Computed values

According to vdW-DF, CsK2RbI2Br2 in I-4m2 has a ΔH_mix relative to CsRb3I2Br2 (I4/mmm) and CsK3I2Br2 (I4/mmm) of -2.340 meV/atom. According to DFT-PBEsol, C54 titanium disilicide has a density of electronic states g(E) within roughly 0.2 eV on either side of the Fermi level of 0.366 states/eV per atom. According to DFT (LDA), the point defect Va(Sb)^0 in In3As2Sb in P3m1 (24-atom cell, from the pure elements) (remark: doubtful: it includes the strain energy of another functional's geometry) has a defect formation enthalpy ΔHf of 2.22 eV. At the BLYP level, marcasite iron ditelluride shows a density of electronic states g(E) within roughly 0.4 eV on either side of the Fermi level of 0.256 states/eV per atom. According to DFT-PBE, the point defect C(N) (site 2 of 3) in B4N3P in Cm (1 in 15) has a density of electronic states g(E) within roughly 0.4 eV on either side of the Fermi level of 0.088 states/eV per atom. At the DFT-PBE level, TiWAl6 in P4/mmm shows a density of electronic states g(E) within roughly 0.4 eV on either side of the Fermi level of 0.354 states/eV per atom. At the MACE-MPA-0 (machine-learned potential) level, the point defect O(i)^0 in alpha-silver gallium oxide in R-3m (28-atom cell, from the pure elements) shows a defect formation enthalpy ΔHf of 1.71 eV. According to DFT-PBE, Na3Cl2I in P-3m1 has an a-axis lattice constant of 4.228 Å and a unit-cell parameter c of 10.35 Å.